Simulation summary

According to r2SCAN, a random alloy of Fe0.746Pt0.254 (space group Fm-3m) (remark: The cell didn't keep the structure that is given, since it was strained by 25%, so its values are those of a distorted form) has an average Fe–Fe bond length of 2.68 angstrom, a mean Fe–Pt bond distance in the given structure of 2.70 angstrom and an average Pt–Pt bond length of 2.81 angstrom.

According to r2SCAN, a chemically disordered alloy of Ca0.625Cr0.375O (space group Fm-3m) (remark: The cell didn't keep the structure that is given, since it was strained by 5%, so its values are those of a distorted form) has a mean Ca–O bond distance in the given structure of 2.38 angstrom and a mean Cr–O bond distance in the given structure of 2.29 angstrom.

According to r2SCAN, a chemically disordered alloy of Al3.467Y0.533C3 (space group R-3m) (remark: The cell didn't keep the structure that is given, since its atoms moved up to 1.5 Å from their sites, so its values are those of a distorted form) has a mean Al–C bond distance in the given structure of 1.99 angstrom and a mean Y–C bond distance in the given structure of 2.31 angstrom.

According to r2SCAN, a chemically disordered alloy of Sr0.5Ba0.5Bi2Ta2O9 (space group I4/mmm) (remark: The cell didn't keep the structure that is given, since the atoms of one kind of site moved 0.47 Å together, so its values are those of a distorted form) has a mean Sr–O bond distance in the given structure of 2.76 angstrom and a mean Ba–O bond distance in the given structure of 2.80 angstrom.